Simulation summary

[harmonic transition-state theory on RPBE//rev-vdW-DF2] reaction SiH3SiH2* → SiH3* + SiH2* on Si/Ti-terminated C54-TiSi2(131) (axes a < b < c) (remark: an adsorbate has partly split): decadic logarithm of the forward rate coefficient in s⁻¹ at 200 °C = 11.9, decadic logarithm of the forward rate coefficient in s⁻¹ at 300 °C = 12.1, decadic logarithm of the forward rate coefficient in s⁻¹ at 400 °C = 12.2
[harmonic transition-state theory on r2SCAN+rVV10//rev-vdW-DF2] the reaction Al(C2H5)3* + ScCp2Cl* → Al(C2H5)3Cl* + ScCp2* on Al/Sc-terminated Al3Sc(111) (remark: the same calculation in rev-vdW-DF2 missed its lab check on barriers): log10 of the site-normalized forward rate constant in s⁻¹ at unit coverages, 200 °C = 3.9, log10 of the site-normalized forward rate constant in s⁻¹ at unit coverages, 300 °C = 5.5, log10 of the site-normalized forward rate constant in s⁻¹ at unit coverages, 400 °C = 6.6, log10 of the reverse rate coefficient in s⁻¹ per surface site at 300 °C, for unit coverages of the reacting species = 9.5
[harmonic transition-state theory on rev-vdW-DF2] reaction step from Al(CH3)3* and RuCl4* to Al(CH3)3Cl* and RuCl3* on the Ru(0001) facet (remark: this method missed its lab check on barriers; only an estimate, as no saddle converged): log10 of the site-normalized forward rate constant in s⁻¹ at unit coverages, 200 °C = 10.8, log10 of the site-normalized forward rate constant in s⁻¹ at unit coverages, 300 °C = 11.2, log10 of the site-normalized forward rate constant in s⁻¹ at unit coverages, 400 °C = 11.4
[harmonic transition-state theory on RPBE//rev-vdW-DF2] reaction SiH4* + Cl* → SiH3* + HCl* on Mo(110) precovered with 8.9 Cl per nm², surface cell area 1.12 nm² (remark: an adsorbed state may be short-lived; it may split as it lands; a lower path, on which other bonds change too, may exist; only an estimate, as no saddle converged): log10 of the site-normalized forward rate constant in s⁻¹ at unit coverages, 200 °C = -16.0, log10 of the site-normalized forward rate constant in s⁻¹ at unit coverages, 300 °C = -11.4, log10 of the site-normalized forward rate constant in s⁻¹ at unit coverages, 400 °C = -8.2
[harmonic transition-state theory on RPBE//rev-vdW-DF2] H2O* + Cl* -> HCl* + OH* step on the Al-terminated Al3Ta(110) slab (remark: a lower minimum lies just before the saddle): log10 of the site-normalized forward rate constant in s⁻¹ at unit coverages, 200 °C = 7.2, log10 of the site-normalized forward rate constant in s⁻¹ at unit coverages, 300 °C = 8.0, log10 of the site-normalized forward rate constant in s⁻¹ at unit coverages, 400 °C = 8.5
[harmonic transition-state theory on RPBE//rev-vdW-DF2] reaction RhO(EtCp)* → Rh(EtCp)* + O* on Rh(111): decadic logarithm of the forward rate coefficient in s⁻¹ at 200 °C = 11.7, decadic logarithm of the forward rate coefficient in s⁻¹ at 300 °C = 11.9, decadic logarithm of the forward rate coefficient in s⁻¹ at 400 °C = 12.1, log10 of the reverse rate coefficient in s⁻¹ per surface site at 300 °C, for unit coverages of the reacting species = 8.7
[harmonic transition-state theory on r2SCAN+rVV10//rev-vdW-DF2] Mo(NH2)I* dissociation to Mo(NH2)* and I* on the Mo/N termination of β-Mo2N(001) (remark: the same calculation in rev-vdW-DF2 missed its lab check on barriers; the program warned about an electronic state): decadic logarithm of the forward rate coefficient in s⁻¹ at 200 °C = 9.2, decadic logarithm of the forward rate coefficient in s⁻¹ at 300 °C = 9.8, decadic logarithm of the forward rate coefficient in s⁻¹ at 400 °C = 10.2
[harmonic transition-state theory on optB88-vdW//rev-vdW-DF2] reaction Cu(hfac)(cod)* + H* → Cu(cod)* + Hhfac* on Cu(111), Hhfac: hexafluoroacetylacetone (enol), cod: 1,5-cyclooctadiene, hfac: hexafluoroacetylacetonate (remark: the same calculation in rev-vdW-DF2 missed its lab check on barriers; DFT didn't follow the whole path): log10 of the site-normalized forward rate constant in s⁻¹ at unit coverages, 200 °C = 7.7, log10 of the site-normalized forward rate constant in s⁻¹ at unit coverages, 300 °C = 8.9, log10 of the site-normalized forward rate constant in s⁻¹ at unit coverages, 400 °C = 9.7
[harmonic transition-state theory on rev-vdW-DF2] decomposition of chemisorbed or physisorbed SiCl2F2 to surface-bound SiClF2 and Cl on Ni/Si-terminated NiSi(111) (remark: this method missed its lab check on barriers): decadic logarithm of the forward rate coefficient in s⁻¹ at 200 °C = 5.9, decadic logarithm of the forward rate coefficient in s⁻¹ at 300 °C = 7.0, decadic logarithm of the forward rate coefficient in s⁻¹ at 400 °C = 7.8, log10 of the reverse rate coefficient in s⁻¹ per surface site at 300 °C, for unit coverages of the reacting species = -4.8, log10 of the reaction probability per incident gas molecule at 300 °C = -6.5
[harmonic transition-state theory on optB88-vdW//rev-vdW-DF2] CHNH(ads) → CH(ads) + NH(ads) on mixed-terminated (Al/Ir) IrAl(110) (remark: the same calculation in rev-vdW-DF2 missed its lab check on barriers): decadic logarithm of the forward rate coefficient in s⁻¹ at 200 °C = 0.2, decadic logarithm of the forward rate coefficient in s⁻¹ at 300 °C = 2.4, decadic logarithm of the forward rate coefficient in s⁻¹ at 400 °C = 4.0, log10 of the reverse rate coefficient in s⁻¹ per surface site at 300 °C, for unit coverages of the reacting species = 3.3
[harmonic transition-state theory on r2SCAN+rVV10//rev-vdW-DF2] reaction Rh(CH3NC(CH2)NCH3)* → Rh* + CH3NC(CH2)NCH3* on Si-terminated MnP-type RhSi(011) (axes b < a < c) (remark: the same calculation in rev-vdW-DF2 missed its lab check on barriers; no saddle was found on the path): decadic logarithm of the forward rate coefficient in s⁻¹ at 200 °C = 0.9, decadic logarithm of the forward rate coefficient in s⁻¹ at 300 °C = 3.3, decadic logarithm of the forward rate coefficient in s⁻¹ at 400 °C = 5.0, log10 of the reverse rate coefficient in s⁻¹ per surface site at 300 °C, for unit coverages of the reacting species = 10.0
[harmonic transition-state theory on RPBE//rev-vdW-DF2] WF6(ads) → WF5(ads) + F(ads) on Si-terminated tetragonal WSi2(112) (remark: the saddle is mainly another motion than the bond's breaking): decadic logarithm of the forward rate coefficient in s⁻¹ at 200 °C = 8.6, decadic logarithm of the forward rate coefficient in s⁻¹ at 300 °C = 9.1, decadic logarithm of the forward rate coefficient in s⁻¹ at 400 °C = 9.5, log10 of the reverse rate coefficient in s⁻¹ per surface site at 300 °C, for unit coverages of the reacting species = 0.4, log10 of the reaction probability per incident gas molecule at 300 °C = -4.2